formula & system & method & remark & Gibbs energy barrier at 25 °C (largest rise from the reactants or any minimum reached first) [kJ/mol] \\
\hline
aqueous oxidation of the Si-H bond of Si(OSiH3)3-H (a cluster model of silicon's native oxide) by H2O2 with HCl & 3 further explicit waters, etchant at 1 mol/L, its parts already together, an alternative to the lowest path found, one-step oxidation & ωB97M-V/C-PCM//B3LYP-D4 & this method missed its lab check; probably too high, as this functional overestimates saddles with a long O-O bond & 146.2 \\
the aqueous cleavage of the Si-Si bond of SiH2(OH)-SiF3 (a cluster model of silicon) by OH⁻ & 3 further explicit waters, etchant at 1 mol/L, an alternative to the lowest path found, direct path with no adduct & ωB97M-V/SMD//B3LYP-D4 & this method missed its lab check & 52.8 \\